Calculated properties

* tetragonal tantalum arsenide (TaAs) in No. 109: MACE-MPA-0 (machine-learned potential) volume 17.5 Å³/atom